{"formula": "beta-Cu₂P₂O₇", "sg": "C2/m", "xc": "DFT (r2SCAN)", "onset voltage of reduction relative to lithium [V]": 3.41, "first-step Li uptake capacity [mAh/g]": 178}
{"formula": "LiMn₂O₄", "sg": "Imma", "case": "metal: Li", "xc": "r2SCAN+U", "onset voltage of reduction relative to lithium [V]": 3.03, "first-step Li uptake capacity [mAh/g]": 89, "oxidative decomposition voltage relative to lithium metal [V]": 3.49, "Qox (first step, Li extraction) [mAh/g]": 148}